ωB97M-V//r2SCAN+rVV10 gives the reaction O-H* + Ru(tmm)(CO)3 → O-Ru(CO)3(tmm·H)* (Ru(tmm)(CO)3 = tricarbonyl(trimethylenemethane)ruthenium) at a full inhibitor layer of trimethoxy(propyl)silane (bound by Si(nPr)(OMe)3 + H* → SiC5H13O2* + CH4O; 2.5 per nm²), less one molecule per cell, on amorphous HfO2 surface with an OH density of 6.7 nm⁻² (1.19 nm² periodic slab model) (remark: not checked against measurements; one patch of a glass that a learned potential made; other bonds change too) an energy change of reaction from isolated reactants to adsorbed products of -0.79 eV.

rev-vdW-DF2//r2SCAN+rVV10 predicts that the etch step *RuCl + *Cl → RuCl2(g) (the Ru is an adatom, and takes Cl from the terrace) on Ru(0001) with 6.0 Cl per nm² on its terrace (1.01 nm² cell) (remark: not checked against measurements; its electronic state is in doubt; the open-shell product is less sure) has an energy change of reaction through to fully separated products of 4.35 eV.

r2SCAN+rVV10//rev-vdW-DF2 predicts that the surface reaction HBr* + O* → OH* + Br* on the W(110) surface (remark: not checked against measurements) has a ΔE_r (each adsorbed species calculated separately) of -1.39 eV.

rev-vdW-DF2//r2SCAN+rVV10 predicts that the etch step (*N)2(*NCl)GaCl → the surface without it + GaCl(g) (GaCl leaving; once the site has reacted with 1 Cl2) on bare GaN(10-10) slab (lateral cell size: 0.99 nm²) (remark: not checked against measurements) has a rxn energy (to sep. products) of 5.72 eV.

optB88-vdW//rev-vdW-DF2 predicts that the reaction Rh(EtCp)(cod)* → Rh(cyclo[C(CHCH3)CHCHCHCH])(cod)* + H* on Rh(111) (cod: 1,5-cyclooctadiene) (remark: this method puts whole depositions too far uphill) has a ΔE_r (each adsorbed species calculated separately) of -1.77 eV.

RPBE//rev-vdW-DF2 predicts that CF2C(O)CC(CF3)O(ads) → CF3C(O)CC(CF)O(ads) + F(ads) on Al-terminated θ-phase CuAl2(001) (remark: not checked against measurements; the surface itself rearranges) has a ΔE_r (each adsorbed species calculated separately) of -1.93 eV.

RPBE//r2SCAN+rVV10 predicts that the reaction Hf(NMe2)3* → Hf(NMe2)2* + NMe2* (further dissociation; following Hf(NMe2)4 → Hf(NMe2)3* + NMe2*; the grafted Hf is bonded to two O of the surface) on bare amorphous InGaZnO4 (1.16 nm² simulation cell) (remark: not checked against measurements; one patch of a glass that a learned potential made; the initial surface has a lower form) has an E_rxn to the product, at the best site located of -0.91 eV.

rev-vdW-DF2//r2SCAN+rVV10 gives the reaction RuCp2 → C10H9Ru* + H* (by C-H scission; RuCp2 = bis(cyclopentadienyl)ruthenium) at a full inhibitor layer of 3-hexyne (bound by hexyne → C6H9* + ½ H2; 2.7 per nm²), less one molecule per cell, on bare Cu(111) (1.48 nm² cell) (remark: not checked against measurements; the inhibitors move aside, over an unknown barrier) an energy change of reaction from isolated reactants to adsorbed products of -0.09 eV.

optB88-vdW//rev-vdW-DF2 gives COH(ads) → CO(ads) + H(ads) on NiAl(110) with mixed Al/Ni termination (remark: not checked against measurements) a ΔE_r (each adsorbed species calculated separately) of -1.05 eV.

rev-vdW-DF2 on r2SCAN+rVV10 geometries predicts that the reaction B-N + NH3 → B-NH2 + H-N of one molecule with one B-N bond in a-SiBCN (8 at.% H, Si28B24N54C8H10 supercell) (single site chosen for a low-energy product: bond length 1.51 Å, B under attack bound to 3 N, departing N bound to 1 B and 2 Si with angles of 96° and 105° to that bond) (remark: the same calculation in r2SCAN+rVV10 missed its lab check on reaction energies; the glass is a bond-switching model; this glass's gap and easiest reactions may be those of defects) has an energy of reaction from the separated gas molecule and glass, negative when energetically favored of -2.18 eV.

rev-vdW-DF2 predicts that the reaction AlHF* → AlH* + F* on Al/Rh-terminated RhAl(110) (remark: this method puts whole depositions too far uphill; a bond is so stretched that an adsorbate may be little more than its pieces) has a ΔE_r (each adsorbed species calculated separately) of 1.30 eV.

r2SCAN+rVV10//rev-vdW-DF2 predicts that the dissociation of adsorbed AlHF2 into adsorbed AlHF and F on Ir(111) (remark: this method puts whole depositions too far uphill; a bond is so stretched that an adsorbate may be little more than its pieces) has a ΔE_r (each adsorbed species calculated separately) of 1.15 eV.

rev-vdW-DF2//r2SCAN+rVV10 predicts that the reaction MoF6 → MoF5* + F* (opening one of the surface's Si-N bonds) on OH/NH-covered β-Si3N4(0001), with 6.0 OH nm⁻² and 6.0 NH nm⁻² (1.50 nm² periodic slab model) (remark: not checked against measurements; other bonds change too; the slab has a lower form) has an energy change of reaction from isolated reactants to adsorbed products of 1.15 eV.

RPBE//r2SCAN+rVV10 predicts that the etch step *AlCl + *OH + HCl(g) → *AlCl-Cl + H2O(g) (HCl turning OH into H2O) on chlorinated α-Al2O3(0001), with 5.1 terminal Cl and 5.1 bridging OH per nm² (1.37 nm² cell) (remark: not checked against measurements; the product is barely a minimum) has a reaction energy with products still adsorbed, relative to the separated reactants of 1.76 eV.

rev-vdW-DF2//r2SCAN+rVV10 gives the reaction Ru(EtCp)2 → C14H17Ru* + H* (by C-H scission; Ru(EtCp)2 = bis(ethylcyclopentadienyl)ruthenium) at a full inhibitor layer of aniline (bound by aniline → C6H6N* + ½ H2; 2.6 per nm²) on clean (110) facet of Mo (1.54 nm² periodic slab model) (remark: not checked against measurements; a product has no bond to the surface, and might desorb; other bonds change too) an energy change of reaction from isolated reactants to adsorbed products of 0.39 eV.

optB88-vdW//rev-vdW-DF2 gives Al(N(CH3)2)* → Al* + N(CH3)2* on Al-terminated Al3Ta(110) (remark: this method puts whole depositions too far uphill) a ΔE_r (each adsorbed species calculated separately) of -0.36 eV.

rev-vdW-DF2 predicts that the surface reaction CHCC_ads → CH_ads + C2_ads on tetragonal MoSi2(112), Si termination (remark: not checked against measurements; the surface itself rearranges) has a ΔE_r (each adsorbed species calculated separately) of 0.83 eV.

ωB97M-V//r2SCAN+rVV10 predicts that the reaction O-H* + O-Zr(NEtMe)3* → (O)2Zr(NEtMe)2* + HNEtMe (later ligand exchange; following O-H* + Zr(NEtMe)4 → O-Zr(NEtMe)3* + HNEtMe; the grafted Zr is bonded to two O of the surface) on hydroxylated monoclinic-phase ZrO2 (-111), bridging OH site density 4.5 per nm² (1.33 nm² simulation cell) (remark: not checked against measurements) has an energy change of reaction to the separated products at the most favorable site identified of 0.92 eV and a reaction energy with products still adsorbed of 0.73 eV.

optB88-vdW//rev-vdW-DF2 gives the reaction CH3C(CH2)NH2* → CH2C(CH2)NH2* + H* on Si-terminated NiSi2(111) (remark: not checked against measurements) a ΔE_r (each adsorbed species calculated separately) of -0.29 eV.

r2SCAN+rVV10//rev-vdW-DF2 predicts that the reaction SiCl2F* → SiClF* + Cl* on Si-terminated CoSi2(111) (remark: not checked against measurements) has a ΔE_r (each adsorbed species calculated separately) of 0.02 eV.

RPBE//rev-vdW-DF2 gives the elementary step COH* + * → CO* + H* on RuAl(100) with Al termination (remark: not checked against measurements) a ΔE_r (each adsorbed species calculated separately) of -1.25 eV.

rev-vdW-DF2 gives MoF5* dissociation to MoF4* and F* on the Mo/N termination of β-Mo2N(001) (remark: this method puts whole depositions too far uphill) a ΔE_r (each adsorbed species calculated separately) of -0.33 eV.

r2SCAN+rVV10 gives the reaction NH3(g) → NH2* + H* (dissociative adsorption; NH2 goes to the Si atom and H to the Ge atom) at neighbouring atoms of two dimers in one row (bare Si and bare Ge) on bare Si(001)-2×1 surface (2.36 nm² simulation cell) (remark: not checked against measurements; a state with two lone dangling bonds may have a lower, spin-polarized form) an energy change on going from the separated reactants to the product of -1.77 eV.

r2SCAN+rVV10//rev-vdW-DF2 gives the reaction CoCp2* + O* → Co(cyclo[CCHCHCHCH])(Cp)* + OH* on Co(0001) (remark: this method puts whole depositions too far uphill; its magnetic state may differ from rev-vdW-DF2's) a ΔE_r (each adsorbed species calculated separately) of -1.68 eV.